We ran HSE06+D3 on SbF3 (Ama2) and found that its magnetic moment is 0.0 μ_B/atom.
We ran r2SCAN+rVV10 on Tl2TeBr6 (No. 128) and found that its ΔHf is -0.7 eV/atom.
We ran r2SCAN+rVV10 on Na2TiS3 (No. 12) and found that its average volume per atom is 19 Å^3/atom.
We ran the learned potential PET-MAD, at its own relaxed structure and not DFT's on Ge5Te3I4 (No. 44) and found that its mean atomic volume of the MLFF-optimized structure is 32.44 Å^3/atom, its formation energy ΔEf with structures relaxed and evaluated by a machine-learned interatomic potential is -0.136 eV/atom and its formation energy with respect to competing phases, with relaxations and energies from the same ML interatomic potential is 51 meV atom⁻¹.
We ran Boltzmann equation in r2SCAN on CuInGe2P4 (No. 82) (temperature: 300) and found that its lattice thermal conductivity (κxx + κyy + κzz)/3 at 300 K in r2SCAN is 25.7 W/(m K).
We ran r²SCAN on NaLa3Zn4I2 (No. 166) and found that its calculated density is 5.59 g/cm³, its energy relative to competing phases is 23 meV atom⁻¹, its energy of cohesion is 2.92 eV/atom and its DOS at EF is 0.24 per eV per atom.
When Rb2PbO3 (No. 36) is calculated with HSE06, the calculated electronic band gap is 2.8 eV.
When Ca2Ru2Si (No. 71) is calculated with r²SCAN, the energy width of the hyperbolic regime is 0.00 eV, the C* is 4, the CIE 1976 lightness (L*) is 75, the a* value is 2, the b* value is 4 and the minimum plasma frequency over polarization directions is 1.57 eV.